Calculated properties

Sc4TaNbCo6 [I4/mmm] by HSE12s → calculated band gap 0.00 eV
CsCuBr2I [I4/mmm] by PET-OMAD-S (machine-learned potential) → lowest optical phonon at the zone centre (negative if imaginary) 23.69 cm⁻¹
InBi [P-6m2] by WC → mean Fermi velocity 9.393 10⁵ m/s
Ag2HgSiSe2Te2 [Pm], -3.6% uniaxial strain along [001] by MACE-MPA-0 (machine-learned potential) → energy relative to the unstrained cell 3.807 meV/atom, uniaxial stress, positive in tension -1.069 GPa
Ag2O3 [Fdd2] by DFT (PBEsol) → hole mass (harmonic mean over directions) 2.783 m_e
BaTiP2 [Cmcm] by r2SCAN meta-GGA → volume 24.5 Å³/atom
Se3Te2 [Cc], +3.6% biaxial strain in the (001) plane by rev-vdW-DF2 (remark: doubtful) → energy relative to the unstrained cell 2.422 meV/atom
IrCu6 [R-3m] by r2SCAN meta-GGA → density of states within about 0.2 eV of the Fermi level 0.451 states/eV per atom